First-principles data

With r2SCAN+rVV10, we obtain for sodium thallium zinc fluoride (NaTlZn2F6) [#123] a calculated density of 6.00 g cm⁻³, a formation energy with respect to competing phases of 40 meV per atom and a cohesive energy of 3.77 eV atom⁻¹. With PBE, we obtain for the Sc-Ni-Al compound Sc4Ni3Al5 [#6] a calculated density of 4.03 g cm⁻³, a formation energy with respect to competing phases of 52 meV per atom, a cohesive energy of 4.55 eV atom⁻¹ and an electronic DOS g(E_F) of 0.66 per eV per atom. With r2SCAN, we obtain for GdS2 [P21/c] a calculated density of 5.91 g cm⁻³ and a cohesive energy of 5.29 eV atom⁻¹. As measured, GdS2 (phase not stated) has a density of 5.98 g/cm³ (x-ray). With r2SCAN+rVV10, we obtain for MgS [F-43m] a calculated density of 2.09 g cm⁻³, a formation energy with respect to competing phases of 56 meV per atom and a cohesive energy of 4.08 eV atom⁻¹. Experimentally, MgS (Fm-3m) has a cohesive energy of 739 kJ/mol (heats of formation). Experimentally, MgS (cubic, Fm-3m) has a density of 2.68 g/cm³ (298 K). With r2SCAN, we obtain for Ca2FeIrO6 double perovskite a calculated density of 6.22 g cm⁻³, a cohesive energy of 5.39 eV atom⁻¹ and an electronic DOS g(E_F) of 0.17 per eV per atom. Calculations on vanadium oxide (V2O3) [#60] with r2SCAN+U yield a calculated density of 5.06 g cm⁻³ and a formation energy with respect to competing phases of 45 meV per atom. Measurements on V2O3 (rhombohedral, R-3c) find a density of 4.82 g/cm³. Calculations on CsLiBe2As2 [P-3m1] with r2SCAN+rVV10 yield a calculated density of 4.19 g cm⁻³ and a cohesive energy of 3.23 eV atom⁻¹. With r2SCAN, we obtain for calcium titanium oxide (CaTi4O9) [#75] a calculated density of 3.98 g cm⁻³ and a cohesive energy of 6.48 eV atom⁻¹.